{"compound": "a-GaZnO (Ga:Zn = 1:5)", "system": "Zn atom (bonded to 3 O and 1 H; to 4 O without the defect; 1.67 Å from the defect) at an O vacancy holding one H (charge +1; as H on metal; the missing O was bonded to 4 Zn; nearest metals Zn at 1.9 Å, Zn at 2.0 Å, Zn at 2.0 Å, Zn at 2.4 Å and Zn at 3.1 Å)", "method": "DFT-r2SCAN", "remark": "not checked against measurements; a learned potential made the glass; without the cell's charged background, about 0.2 eV higher per unit of positive charge; with the core hole its sign may differ", "Zn 1s binding energy shift in the initial-state approximation, relative to the Zn mean in the pristine film [eV]": 0.41, "ΔEB(Zn 1s, initial state) with respect to the same site in the defect-free cell [eV]": 0.61}
{"compound": "amorphous In-Ga-Zn oxide (In:Ga:Zn = 5:1:6)", "system": "Zn atom (neighbours O at 1.86, 1.92, 1.98 and 2.29 Å; nearest metal Zn at 2.70 Å; 2.68 Å from the defect) at an O vacancy (charge +2; the missing O was bonded to 1 In and 2 Zn; nearest metals In at 2.2 Å, Zn at 2.7 Å, Zn at 2.8 Å, Zn at 2.8 Å and Zn at 3.0 Å)", "method": "DFT-r2SCAN", "remark": "not checked against measurements; a learned potential made the glass; includes a lasting rearrangement of the glass; without the cell's charged background, about 0.2 eV higher per unit of positive charge; with the core hole its sign may differ", "Zn 1s binding energy shift in the initial-state approximation, relative to the Zn mean in the pristine film [eV]": 0.54, "ΔEB(Zn 1s, initial state) with respect to the same site in the defect-free cell [eV]": 0.76}
{"compound": "a-In–Ga–Zn–O with cation ratio In:Ga:Zn = 2:1:2", "system": "Zn atom (bonded to 4 O; 2.50 Å from the defect) at interstitial H (charge +1; as a hydroxyl; nearest metals Zn at 2.5 Å, Zn at 2.5 Å, Ga at 2.5 Å, In at 2.7 Å and In at 3.2 Å)", "method": "DFT-r2SCAN", "remark": "not checked against measurements; a learned potential made the glass; without the cell's charged background, about 0.2 eV higher per unit of positive charge; with the core hole its sign may differ", "Zn 1s binding energy shift in the initial-state approximation, relative to the Zn mean in the pristine film [eV]": 0.13, "ΔEB(Zn 1s, initial state) with respect to the same site in the defect-free cell [eV]": 0.38}
{"compound": "a-InZnO (In:Zn = 1:2)", "system": "Zn atom (bonded to 5 O; 3.70 Å from the defect) at an O vacancy holding one H (charge +1; as H on metal; the missing O was bonded to 5 Zn; nearest metals Zn at 1.9 Å, Zn at 2.0 Å, Zn at 2.1 Å, Zn at 2.4 Å and Zn at 2.5 Å)", "method": "DFT-r2SCAN", "remark": "not checked against measurements; a learned potential made the glass; without the cell's charged background, about 0.2 eV higher per unit of positive charge; with the core hole its sign may differ", "Zn 1s binding energy shift in the initial-state approximation, relative to the Zn mean in the pristine film [eV]": -0.11, "ΔEB(Zn 1s, initial state) with respect to the same site in the defect-free cell [eV]": -0.09}
{"compound": "amorphous In-Ga-Zn oxide (In:Ga:Zn = 2:1:3)", "system": "Zn atom (bonded to 4 O; 2.47 Å from the defect) at interstitial H (charge -1; as a hydroxyl; nearest metals Zn at 2.5 Å, In at 2.7 Å, Zn at 2.7 Å, Zn at 2.8 Å and In at 3.1 Å)", "method": "DFT-r2SCAN", "remark": "not checked against measurements; a learned potential made the glass; metals trap two of the electrons, and in HSE06 such forms are almost never as stable as charge +1; includes a lasting rearrangement of the glass; without the cell's charged background, about 0.2 eV higher per unit of positive charge; with the core hole its sign may differ", "Zn 1s binding energy shift in the initial-state approximation, relative to the Zn mean in the pristine film [eV]": 0.57, "ΔEB(Zn 1s, initial state) with respect to the same site in the defect-free cell [eV]": -0.30}
{"compound": "a-InZnO (In:Zn = 1:5)", "system": "Zn atom (bonded to 5 O; 3.72 Å from the defect) at interstitial H (charge -1; as H on metal; nearest metals Zn at 1.6 Å, Zn at 1.8 Å, Zn at 2.2 Å, Zn at 3.3 Å and Zn at 3.3 Å)", "method": "DFT-r2SCAN", "remark": "not checked against measurements; a learned potential made the glass; usually not the lowest form at this charge; includes a lasting rearrangement of the glass; without the cell's charged background, about 0.2 eV higher per unit of positive charge; with the core hole its sign may differ", "Zn 1s binding energy shift in the initial-state approximation, relative to the Zn mean in the pristine film [eV]": -0.05, "ΔEB(Zn 1s, initial state) with respect to the same site in the defect-free cell [eV]": 0.04}
{"compound": "a-In–Ga–Zn–O with cation ratio In:Ga:Zn = 3:1:1", "system": "Zn atom (neighbours O at 1.89, 1.93 and 1.96 Å; nearest metal Ga at 3.12 Å), defect-free, quenched sample 8", "method": "DFT-r2SCAN", "remark": "not checked against measurements; a learned potential made the glass", "Zn 1s binding energy shift in the initial-state approximation, relative to the Zn mean in the pristine film [eV]": 0.82}
{"compound": "amorphous In-Ga-Zn oxide (In:Ga:Zn = 5:1:3)", "system": "Zn atom (bonded to 4 O; 3.67 Å from the defect) at an O vacancy holding two H (charge +2; as one H on metal and a hydroxyl; the missing O was bonded to 2 In, 1 Ga and 1 Zn; nearest metals In at 2.2 Å, Zn at 2.2 Å, In at 2.3 Å, Ga at 2.3 Å and In at 3.4 Å)", "method": "DFT-r2SCAN", "remark": "not checked against measurements; a learned potential made the glass; without the cell's charged background, about 0.2 eV higher per unit of positive charge; with the core hole its sign may differ", "Zn 1s binding energy shift in the initial-state approximation, relative to the Zn mean in the pristine film [eV]": 0.21, "ΔEB(Zn 1s, initial state) with respect to the same site in the defect-free cell [eV]": 0.27}
{"compound": "amorphous Ga-Zn oxide (Ga:Zn = 5:1)", "system": "Zn atom (bonded to 5 O; 3.86 Å from the defect) at an O vacancy (charge +2; the missing O was bonded to 3 Ga; nearest metals Ga at 2.0 Å, Ga at 2.2 Å, Ga at 2.2 Å, Ga at 3.1 Å and Ga at 3.6 Å)", "method": "DFT-r2SCAN", "remark": "not checked against measurements; a learned potential made the glass; without the cell's charged background, about 0.2 eV higher per unit of positive charge; with the core hole its sign may differ", "Zn 1s binding energy shift in the initial-state approximation, relative to the Zn mean in the pristine film [eV]": -0.14, "ΔEB(Zn 1s, initial state) with respect to the same site in the defect-free cell [eV]": 0.12}
{"compound": "amorphous InGaZnO4 generated with a cooling rate of 3 K/ps", "system": "Zn atom (bonded to 3 O; to 4 O without the defect; 1.52 Å from the defect) at an O vacancy (charge 0; the missing O was bonded to 1 In, 1 Ga and 1 Zn; nearest metals Zn at 1.5 Å, In at 1.6 Å, Ga at 2.6 Å, Ga at 3.3 Å and In at 3.7 Å)", "method": "DFT-r2SCAN", "remark": "not checked against measurements; a learned potential made the glass; with the core hole its sign may differ", "Zn 1s binding energy shift in the initial-state approximation, relative to the Zn mean in the pristine film [eV]": 0.66, "ΔEB(Zn 1s, initial state) with respect to the same site in the defect-free cell [eV]": 0.58}
{"compound": "a-GaZnO (Ga:Zn = 2:1)", "system": "Zn atom (bonded to 4 O; 3.02 Å from the defect) at an O vacancy holding two H (charge 0; as two H on metals; the missing O was bonded to 2 Ga and 2 Zn; nearest metals Zn at 1.7 Å, Ga at 2.0 Å, Ga at 2.2 Å, Zn at 2.4 Å and Zn at 3.5 Å)", "method": "DFT-r2SCAN", "remark": "not checked against measurements; a learned potential made the glass; with the core hole its sign may differ", "Zn 1s binding energy shift in the initial-state approximation, relative to the Zn mean in the pristine film [eV]": 0.37, "ΔEB(Zn 1s, initial state) with respect to the same site in the defect-free cell [eV]": -0.02}
{"compound": "a-In–Ga–Zn–O with cation ratio In:Ga:Zn = 1:3:2", "system": "Zn atom (bonded to 4 O; 3.44 Å from the defect) at an O vacancy holding two H (charge 0; as two H on metals; the missing O was bonded to 2 Ga and 2 Zn; nearest metals Zn at 1.9 Å, Ga at 2.0 Å, Ga at 2.1 Å, Zn at 2.4 Å and Zn at 3.4 Å)", "method": "DFT-r2SCAN", "remark": "not checked against measurements; a learned potential made the glass; with the core hole its sign may differ", "Zn 1s binding energy shift in the initial-state approximation, relative to the Zn mean in the pristine film [eV]": 0.27, "ΔEB(Zn 1s, initial state) with respect to the same site in the defect-free cell [eV]": 0.08}
{"compound": "a-In–Ga–Zn–O with cation ratio In:Ga:Zn = 1:1:2", "system": "Zn atom (neighbours O at 1.84, 1.85 and 1.99 Å; nearest metal Ga at 2.96 Å; 2.58 Å from the defect) at an O vacancy (charge +2; the missing O was bonded to 2 Ga and 1 Zn; nearest metals Zn at 2.6 Å, Ga at 2.9 Å, Ga at 3.0 Å, Zn at 3.1 Å and Zn at 3.2 Å)", "method": "DFT-r2SCAN", "remark": "not checked against measurements; a learned potential made the glass; includes a lasting rearrangement of the glass; without the cell's charged background, about 0.2 eV higher per unit of positive charge; with the core hole its sign may differ", "Zn 1s binding energy shift in the initial-state approximation, relative to the Zn mean in the pristine film [eV]": 0.80, "ΔEB(Zn 1s, initial state) with respect to the same site in the defect-free cell [eV]": 1.24}
{"compound": "a-In–Ga–Zn–O with cation ratio In:Ga:Zn = 4:1:1", "system": "Zn atom (bonded to 4 O; 2.12 Å from the defect) at an O vacancy holding one H (charge +1; as H on metal; the missing O was bonded to 2 In, 1 Ga and 1 Zn; nearest metals Ga at 1.6 Å, Zn at 2.1 Å, In at 2.4 Å, In at 2.5 Å and Ga at 3.2 Å)", "method": "DFT-r2SCAN", "remark": "not checked against measurements; a learned potential made the glass; without the cell's charged background, about 0.2 eV higher per unit of positive charge; with the core hole its sign may differ", "Zn 1s binding energy shift in the initial-state approximation, relative to the Zn mean in the pristine film [eV]": 0.47, "ΔEB(Zn 1s, initial state) with respect to the same site in the defect-free cell [eV]": -0.04}
{"compound": "a-In–Ga–Zn–O with cation ratio In:Ga:Zn = 10:1:1", "system": "Zn atom (neighbours O at 1.91, 2.02, 2.06, 2.17 and 2.30 Å; nearest metal In at 3.16 Å), defect-free, quenched sample 5", "method": "DFT-r2SCAN", "remark": "not checked against measurements; a learned potential made the glass", "Zn 1s binding energy shift in the initial-state approximation, relative to the Zn mean in the pristine film [eV]": -0.26}
{"compound": "a-GaZnO (Ga:Zn = 1:2)", "system": "Zn atom (bonded to 4 O; 2.43 Å from the defect) at interstitial H (charge -1; as a hydroxyl; nearest metals Zn at 2.2 Å, Zn at 2.4 Å, Zn at 2.4 Å, Zn at 2.5 Å and Zn at 2.6 Å)", "method": "DFT-r2SCAN", "remark": "not checked against measurements; a learned potential made the glass; metals trap two of the electrons, and in HSE06 such forms are almost never as stable as charge +1; includes a lasting rearrangement of the glass; without the cell's charged background, about 0.2 eV higher per unit of positive charge; with the core hole its sign may differ", "Zn 1s binding energy shift in the initial-state approximation, relative to the Zn mean in the pristine film [eV]": 0.01, "ΔEB(Zn 1s, initial state) with respect to the same site in the defect-free cell [eV]": 0.03}